{"compound": "epsilon-iron monosilicide (110) surface", "space_group": "P2₁3", "system": "outermost layer Si, subsurface FeSi", "method": "r2SCAN meta-GGA", "surface energy averaged over both terminations [J/m^2]": 2.10, "average of the principal surface stresses (mean of both faces, tension positive) [N/m]": 1.9}
{"compound": "cubic yttrium oxide", "space_group": "Ia-3", "system": "Ge–vacancy complex (Ge_Y–V_O)", "method": "HSE06 hybrid DFT", "(+1/+3) defect level above the top of the valence band [eV]": 2.72, "(+1/+3) defect level below the bottom of the conduction band [eV]": 2.94, "(−1/+1) defect level above the top of the valence band [eV]": 4.31, "(−1/+1) defect level below the bottom of the conduction band [eV]": 1.35, "(−2/−1) defect level above the top of the valence band [eV]": 4.60, "(−2/−1) defect level below the bottom of the conduction band [eV]": 1.06}
{"compound": "Cu2CdSnSe3S", "space_group": "Cm", "system": "In on Cd's site, in the growth that favours it most", "method": "r²SCAN with HSE06 band edges", "E_form at the VBM (q = +1) [eV]": -0.30, "E_form at the VBM (q = 0) [eV]": 0.42}
{"compound": "C₂H₅CuINS (11-20) surface", "space_group": "P31c", "system": "outermost layer H, subsurface 2 H, from the bulk band edges", "method": "r²SCAN+rVV10", "ionization energy [eV]": 4.13}
{"compound": "orthorhombic silicon phosphide (001) surface", "space_group": "Cmc2₁", "system": "outermost layer P, subsurface 2 P, from the bulk band edges", "method": "HSE06 hybrid DFT", "E_vac − E_CBM [eV]": 3.85}
{"compound": "Cu₂HgSiTe₂S₂", "space_group": "C2", "system": "Mg on the Cu site, at the allowed chemical potentials that minimize its formation energy", "method": "r²SCAN with HSE06 band edges", "E_form at the VBM (q = +1) [eV]": 0.32, "E_form at the VBM (q = 0) [eV]": 1.32, "E_form at the VBM (q = -1) [eV]": 2.98}
{"compound": "theta-alumina", "system": "Cl on the O site, Wyckoff position 4i (0.16, 0, 0.61), at the chemical potential limit that most favours the defect", "method": "r²SCAN with HSE06 band edges", "remark": "further charges may be stable", "E_form at the VBM (q = +1) [eV]": -2.17}
{"compound": "m-hafnium oxide", "system": "Ca–Ti complex (Ca_Hf–Ti_Hf)", "method": "HSE06 hybrid DFT", "pairing energy (Fermi level in the middle of the gap, positive = bound) [eV]": 0.35, "pairing energy (Fermi level at the conduction band minimum, positive = bound) [eV]": -0.69}